1. Hf4CoCu (space group C2/m), uniaxial strain ε = +1.5% along [010]: GGA-PBE electronic density of states near the Fermi level (within about 0.2 eV) 0.784 states/eV per atom, near-EF spin polarization 8.48 %, largest single-site spin moment (m_max) 0.772 μB, E_strain 1.966 meV atom⁻¹, uniaxial stress σ (positive in tension) 2.224 GPa
2. W3Re (space group Pm-3n), -4.5% biaxial strain in the (001) plane, other dimensions held: GGA-PBEsol electronic density of states near the Fermi level (within about 0.2 eV) 0.704 states/eV per atom, E_strain 186.1 meV atom⁻¹, average of the two in-plane principal stresses (tension taken as positive) -47.77 GPa
3. LiTiO2 (space group R3m): r²SCAN electronic density of states near the Fermi level (within about 0.2 eV) 0.395 states/eV per atom, mean carrier speed at the Fermi energy 3.843 10⁵ m/s
4. YFe2 (space group Fd-3m): RPBE electronic density of states near the Fermi level (within about 0.2 eV) 0.973 states/eV per atom, near-EF spin polarization -2.63 %, largest single-site spin moment (m_max) 1.799 μB; vs experiment: ordered moment 1.77 μB (cubic, for Fe, from net magnetization and neutron Y moment)